the aqueous cleavage of the In-N bond of In(OH)2(H2O)-NHIn(OH)2(H2O) (a cluster model of InN) by HF2⁻, 3 further explicit waters, etchant at 1 mol/L, a path on which the metal first binds the new group | r2SCAN-D4/SMD//B3LYP-D4 (remark: this method missed its lab check; the change with temperature is unreliable; the metal has fewer neighbors than in many solids, so may react far more easily than its film; the metal may hold too few waters; ωB97M-V's barriers on metals are below measured ones; forms with a further bridge, which can be much lower, were left out) | log10 k (Eyring, per bond, k in s⁻¹, 80 °C, 1 M etchant) 4.5
HF₂⁻ + NH₄⁺ cleavage of Si(OH)₃-H at its Si-H bond in water, 3 further explicit waters, etchant at 1 mol/L, its parts already together, associative path | r2SCAN-D4/SMD//B3LYP-D4 (remark: this method missed its lab check; the change with temperature is unreliable) | log10 of the per-bond transition state theory rate in s⁻¹ at 80 °C with 1 M preformed etchant complex 4.2